DFT results

* Zr2Zn3Al2Sn (F222): r²SCAN mean distance from Sn to its 12 nearest neighbours 2.926 Å